Simulation summary

Within SevenNet-0 (machine-learned potential), Sc$_{3}$InBi$_{2}$O$_{4}$ (Amm2) is found to have a heat of formation of -2.19 eV/atom.
Within WC, CaAuZn2 (R3m) is found to have a heat of formation of -0.39 eV/atom.